[r2SCAN+rVV10] VSeI [I4̄m2]: ab-plane effective electron mass = 16 m0
[r²SCAN] GaAlN2 [Pmc21]: conduction-band effective mass along c = 0.26 m0, electron effective mass along [100] = 0.26 m0, electron effective mass along [010] = 0.28 m0